Calculated properties

NaCuO2 (C2/m), temperature: 300, mass of: Na, mass: 62.0 by Boltzmann equation in the hybrid HSE06, with Na's mass set to 62 → share of the lattice thermal conductivity that is tunnelling between modes at 300 K by the Boltzmann equation in HSE06, with one element's mass changed 2.30 %, share of the heat-carrying phonons' scattering that is by four-phonon collisions at 300 K by the Boltzmann equation in HSE06, with one element's mass changed 13.9 %, free path beyond which half of the heat is carried at 300 K by the Boltzmann equation in HSE06, with one element's mass changed 11.9 nm, lattice thermal conductivity along a at 300 K by the Boltzmann equation in HSE06, with one element's mass changed 4.21 W/(m K), lattice thermal conductivity along b at 300 K by the Boltzmann equation in HSE06, with one element's mass changed 28.34 W/(m K), lattice thermal conductivity along c at 300 K by the Boltzmann equation in HSE06, with one element's mass changed 4.50 W/(m K)